Y4Sc2In2SN7 [I4mm, tetragonal], middle pair / r2SCAN (remark: doubtful) / E(pair) − E(isolated defects): 0.983 eV